Simulation summary

DFT (r2SCAN) gives Ga4CO4 (Cmc21) a vibrational free energy F_vib at T = 50 K of 73 meV/atom, a vibrational free energy F_vib at T = 100 K of 71 meV/atom, a vibrational free energy F_vib at T = 200 K of 63 meV/atom, a vibrational free energy F_vib at T = 298 K of 47 meV/atom, a vibrational free energy F_vib at T = 600 K of -35 meV/atom and a vibrational free energy F_vib at T = 1000 K of -199 meV/atom.

DFT (r2SCAN) predicts that GdP (Fm-3m) has a vibrational free energy F_vib at T = 50 K of 33 meV/atom, a vibrational free energy F_vib at T = 100 K of 29 meV/atom, a vibrational free energy F_vib at T = 200 K of 11 meV/atom, a vibrational free energy F_vib at T = 298 K of -17 meV/atom, a vibrational free energy F_vib at T = 600 K of -147 meV/atom and a vibrational free energy F_vib at T = 1000 K of -379 meV/atom.

DFT (r2SCAN) gives As1 Be1 Ge1 P1 (Cc, No. 9) a vibrational free energy F_vib at T = 50 K of 56 meV/atom, a vibrational free energy F_vib at T = 100 K of 54 meV/atom, a vibrational free energy F_vib at T = 200 K of 43 meV/atom, a vibrational free energy F_vib at T = 298 K of 24 meV/atom, a vibrational free energy F_vib at T = 600 K of -74 meV/atom and a vibrational free energy F_vib at T = 1000 K of -259 meV/atom.

DFT (r2SCAN) gives ordered CaSe0.2S0.8 (C2/m, No. 12) a vibrational free energy F_vib at T = 50 K of 35 meV/atom, a vibrational free energy F_vib at T = 100 K of 33 meV/atom, a vibrational free energy F_vib at T = 200 K of 18 meV/atom, a vibrational free energy F_vib at T = 298 K of -7 meV/atom, a vibrational free energy F_vib at T = 600 K of -128 meV/atom and a vibrational free energy F_vib at T = 1000 K of -347 meV/atom.

r2SCAN+rVV10 gives Ag3 Cs1 Gd2 Te5 (Cmcm, No. 63) a vibrational free energy F_vib at T = 50 K of 15 meV/atom, a vibrational free energy F_vib at T = 100 K of 6 meV/atom, a vibrational free energy F_vib at T = 200 K of -27 meV/atom, a vibrational free energy F_vib at T = 298 K of -72 meV/atom, a vibrational free energy F_vib at T = 600 K of -255 meV/atom and a vibrational free energy F_vib at T = 1000 K of -558 meV/atom.

DFT (r2SCAN) gives Cu1 La1 S1 Te1 (P21/c, No. 14) a vibrational free energy F_vib at T = 50 K of 25 meV/atom, a vibrational free energy F_vib at T = 100 K of 20 meV/atom, a vibrational free energy F_vib at T = 200 K of -4 meV/atom, a vibrational free energy F_vib at T = 298 K of -39 meV/atom, a vibrational free energy F_vib at T = 600 K of -189 meV/atom and a vibrational free energy F_vib at T = 1000 K of -448 meV/atom.

DFT (r2SCAN) gives BaSn2O3 (Cmcm) a vibrational free energy F_vib at T = 50 K of 43 meV/atom, a vibrational free energy F_vib at T = 100 K of 39 meV/atom, a vibrational free energy F_vib at T = 200 K of 20 meV/atom, a vibrational free energy F_vib at T = 298 K of -8 meV/atom, a vibrational free energy F_vib at T = 600 K of -134 meV/atom and a vibrational free energy F_vib at T = 1000 K of -359 meV/atom.

DFT (r2SCAN) predicts that Mg4B6O12S (I-43m) has a vibrational free energy F_vib at T = 50 K of 110 meV/atom, a vibrational free energy F_vib at T = 100 K of 110 meV/atom, a vibrational free energy F_vib at T = 200 K of 106 meV/atom, a vibrational free energy F_vib at T = 298 K of 97 meV/atom, a vibrational free energy F_vib at T = 600 K of 43 meV/atom and a vibrational free energy F_vib at T = 1000 K of -77 meV/atom.

r2SCAN+U+rVV10 gives F2 Mn1 O6 S2 (P-3, No. 147) a vibrational free energy F_vib at T = 50 K of 90 meV/atom, a vibrational free energy F_vib at T = 100 K of 88 meV/atom, a vibrational free energy F_vib at T = 200 K of 77 meV/atom, a vibrational free energy F_vib at T = 298 K of 59 meV/atom, a vibrational free energy F_vib at T = 600 K of -27 meV/atom and a vibrational free energy F_vib at T = 1000 K of -193 meV/atom.

DFT (r2SCAN) predicts that O6 P2 Sr1 (P21/c, No. 14) has a vibrational free energy F_vib at T = 50 K of 93 meV/atom, a vibrational free energy F_vib at T = 100 K of 91 meV/atom, a vibrational free energy F_vib at T = 200 K of 82 meV/atom, a vibrational free energy F_vib at T = 298 K of 67 meV/atom, a vibrational free energy F_vib at T = 600 K of -12 meV/atom and a vibrational free energy F_vib at T = 1000 K of -167 meV/atom.

DFT (r2SCAN) gives CaPd3In2 (P63/mmc) a vibrational free energy F_vib at T = 50 K of 22 meV/atom, a vibrational free energy F_vib at T = 100 K of 16 meV/atom, a vibrational free energy F_vib at T = 200 K of -9 meV/atom, a vibrational free energy F_vib at T = 298 K of -45 meV/atom, a vibrational free energy F_vib at T = 600 K of -201 meV/atom and a vibrational free energy F_vib at T = 1000 K of -468 meV/atom.

DFT (r2SCAN) gives Ag2 F8 Rh1 Sr1 (P2/m, No. 10) a vibrational free energy F_vib at T = 50 K of 43 meV/atom, a vibrational free energy F_vib at T = 100 K of 39 meV/atom, a vibrational free energy F_vib at T = 200 K of 23 meV/atom, a vibrational free energy F_vib at T = 298 K of -2 meV/atom, a vibrational free energy F_vib at T = 600 K of -121 meV/atom and a vibrational free energy F_vib at T = 1000 K of -337 meV/atom.

r2SCAN+U gives Sr3Mn2O6 (I4/mmm) a vibrational free energy F_vib at T = 50 K of 55 meV/atom, a vibrational free energy F_vib at T = 100 K of 54 meV/atom, a vibrational free energy F_vib at T = 200 K of 43 meV/atom, a vibrational free energy F_vib at T = 298 K of 24 meV/atom, a vibrational free energy F_vib at T = 600 K of -72 meV/atom and a vibrational free energy F_vib at T = 1000 K of -256 meV/atom.

DFT (r2SCAN) predicts that O2 Se1 Sm2 (P-3m1, No. 164) has a vibrational free energy F_vib at T = 50 K of 45 meV/atom, a vibrational free energy F_vib at T = 100 K of 42 meV/atom, a vibrational free energy F_vib at T = 200 K of 28 meV/atom, a vibrational free energy F_vib at T = 298 K of 4 meV/atom, a vibrational free energy F_vib at T = 600 K of -109 meV/atom and a vibrational free energy F_vib at T = 1000 K of -317 meV/atom.

r2SCAN+rVV10 predicts that MnTe2S6 (C2/m) has a vibrational free energy F_vib at T = 50 K of 35 meV/atom, a vibrational free energy F_vib at T = 100 K of 31 meV/atom, a vibrational free energy F_vib at T = 200 K of 14 meV/atom, a vibrational free energy F_vib at T = 298 K of -14 meV/atom, a vibrational free energy F_vib at T = 600 K of -142 meV/atom and a vibrational free energy F_vib at T = 1000 K of -371 meV/atom.

r2SCAN+rVV10 predicts that Au1 Br1 F6 (P21, No. 4) has a vibrational free energy F_vib at T = 50 K of 49 meV/atom, a vibrational free energy F_vib at T = 100 K of 45 meV/atom, a vibrational free energy F_vib at T = 200 K of 27 meV/atom, a vibrational free energy F_vib at T = 298 K of 1 meV/atom, a vibrational free energy F_vib at T = 600 K of -118 meV/atom and a vibrational free energy F_vib at T = 1000 K of -333 meV/atom.

DFT (r2SCAN) gives K2 O2 Pd1 (Immm, No. 71) a vibrational free energy F_vib at T = 50 K of 45 meV/atom, a vibrational free energy F_vib at T = 100 K of 42 meV/atom, a vibrational free energy F_vib at T = 200 K of 27 meV/atom, a vibrational free energy F_vib at T = 298 K of 3 meV/atom, a vibrational free energy F_vib at T = 600 K of -112 meV/atom and a vibrational free energy F_vib at T = 1000 K of -323 meV/atom.

DFT (r2SCAN) gives CaMoO4 (I41/amd) a vibrational free energy F_vib at T = 50 K of 68 meV/atom, a vibrational free energy F_vib at T = 100 K of 66 meV/atom, a vibrational free energy F_vib at T = 200 K of 54 meV/atom, a vibrational free energy F_vib at T = 298 K of 35 meV/atom, a vibrational free energy F_vib at T = 600 K of -61 meV/atom and a vibrational free energy F_vib at T = 1000 K of -241 meV/atom.

DFT (r2SCAN) gives La1 O6 Rh1 Sb1 (P312, No. 149) a vibrational free energy F_vib at T = 50 K of 67 meV/atom, a vibrational free energy F_vib at T = 100 K of 65 meV/atom, a vibrational free energy F_vib at T = 200 K of 55 meV/atom, a vibrational free energy F_vib at T = 298 K of 38 meV/atom, a vibrational free energy F_vib at T = 600 K of -49 meV/atom and a vibrational free energy F_vib at T = 1000 K of -220 meV/atom.

DFT (r2SCAN) predicts that Na2 O3 Te1 (P21/c, No. 14) has a vibrational free energy F_vib at T = 50 K of 52 meV/atom, a vibrational free energy F_vib at T = 100 K of 50 meV/atom, a vibrational free energy F_vib at T = 200 K of 37 meV/atom, a vibrational free energy F_vib at T = 298 K of 15 meV/atom, a vibrational free energy F_vib at T = 600 K of -92 meV/atom and a vibrational free energy F_vib at T = 1000 K of -289 meV/atom.

DFT (r2SCAN) predicts that Au1 Cr4 In1 S8 (F-43m, No. 216) has a vibrational free energy F_vib at T = 50 K of 44 meV/atom, a vibrational free energy F_vib at T = 100 K of 41 meV/atom, a vibrational free energy F_vib at T = 200 K of 27 meV/atom, a vibrational free energy F_vib at T = 298 K of 4 meV/atom, a vibrational free energy F_vib at T = 600 K of -107 meV/atom and a vibrational free energy F_vib at T = 1000 K of -314 meV/atom.

r2SCAN+U gives Mg1 Ni1 O4 Si1 (Pnma, No. 62) a vibrational free energy F_vib at T = 50 K of 84 meV/atom, a vibrational free energy F_vib at T = 100 K of 84 meV/atom, a vibrational free energy F_vib at T = 200 K of 78 meV/atom, a vibrational free energy F_vib at T = 298 K of 66 meV/atom, a vibrational free energy F_vib at T = 600 K of -2 meV/atom and a vibrational free energy F_vib at T = 1000 K of -146 meV/atom.

r2SCAN+rVV10 predicts that orthorhombic SiP2 (Pbam, No. 55) has a vibrational free energy F_vib at T = 50 K of 58 meV/atom, a vibrational free energy F_vib at T = 100 K of 57 meV/atom, a vibrational free energy F_vib at T = 200 K of 47 meV/atom, a vibrational free energy F_vib at T = 298 K of 30 meV/atom, a vibrational free energy F_vib at T = 600 K of -62 meV/atom and a vibrational free energy F_vib at T = 1000 K of -239 meV/atom.

r2SCAN+rVV10 predicts that Cr2 Te4 Ti1 (C2/m, No. 12) has a vibrational free energy F_vib at T = 50 K of 26 meV/atom, a vibrational free energy F_vib at T = 100 K of 21 meV/atom, a vibrational free energy F_vib at T = 200 K of -1 meV/atom, a vibrational free energy F_vib at T = 298 K of -34 meV/atom, a vibrational free energy F_vib at T = 600 K of -180 meV/atom and a vibrational free energy F_vib at T = 1000 K of -434 meV/atom.